Calculated properties

We ran RPBE//r2SCAN+rVV10 on the reaction Si3H8(g) + H* → Si2H5* + SiH4(g) (exchange with a surface group; the molecule's Si atom gives one of its own H atoms to the leaving group, and takes the surface's) at a surface Si atom that is rebonded to a step on H-covered Si(001)-2×1 with rebonded SB steps (4.73 nm² cell) (remark: not checked against measurements) and found that its reactant adsorption energy (negative if bound) is 0.27 eV, its reaction energy after desorption of the gaseous product, relative to the separated reactants is 0.00 eV, its energy of reaction from isolated reactants to adsorbed products, before any product desorbs is 0.19 eV and its ΔE_des of the gaseous product is -0.20 eV.